DFT results

HgEu₃STe₃ (#160) was studied in HSEsol, where its maximum local spin moment equals 6.959 Bohr magnetons.
PdGe₃P₄ (#121) was studied in DFT-PBEsol, where its formation energy from the elements equals -0.1 eV atom⁻¹.